Simulation summary

[DFT-r2SCAN] BaCa2Zr2O7 (Imm2): distance to the convex hull = 105 meV/atom, cohesive energy (E_coh) = 6.55 eV/atom, theoretical density = 4.85 g/cm3
[DFT-r2SCAN] Cr2MnFe (F-43m): real part of the dielectric function at 633 nm = 18, imaginary part of the dielectric function at 633 nm = 22
[r2SCAN+U shifted to the HSE06 gap] Cu2Mn3Sn(PO4)6 (P1): computed optical absorption onset relative to Eg = 0.47 eV, photon energy at which the direct absorption coefficient reaches 10 μm⁻¹ = 2.63 eV, α at 589 nm (direct transitions only) = 0.00 per μm, ideal solar cell efficiency for a 0.5 μm thick absorber with direct absorption only = 13.0 %
[r2SCAN+rVV10] Rb4LaAc3S8 (R-3m): dNN(La–S) = 2.94 Å, dNN(Ac–S) = 3.00 Å, dNN(Rb–S) = 3.38 Å